First-principles data

monoclinic HfO$_{2}$ (space group P2$_{1}$/c), Ca$_\text{Hf}$–S$_\text{O}$ complex, charge +1, spin 1/2, on the O site with 3 Hf at a mean 2.08 Å, about C1 symmetry, nucleus: O with 3 Hf at 2.07 to 2.27 Å and 1 Ca at 2.33 Å, 3.27 Å from the atom with the most spin; HSE06 hybrid DFT (remark: this charge is never the stable one); ¹⁷O isotropic hyperfine coupling constant -3.38 MHz; ¹⁷O anisotropic HFCC A$_{aniso}$ (A∥ = A$_{iso}$ + 2A_aniso) -2.32 MHz; ¹⁷O quadrupole coupling constant 1.75 MHz; asymmetry parameter η 0.14; Voronoi atomic spin population ρ 0.016 electrons; local p-channel spin population (PAW-sphere projection) 0.011 electrons
alpha-Al$_{2}$O$_{3}$, Ga$_\text{Al}$–Vac$_\text{O}$ complex, charge +1, spin 1/2, about C1 symmetry, nucleus: O with 4 Al at 1.88 to 1.96 Å, 3.13 Å from the atom with the most spin; r²SCAN on HSE06 geometries (remark: this charge is never the stable one; in a test radical the isotropic part was over 25% off the all-electron value); ¹⁷O isotropic hyperfine coupling constant -20.6 MHz; ¹⁷O anisotropic HFCC A$_{aniso}$ (A∥ = A$_{iso}$ + 2A_aniso) -4.80 MHz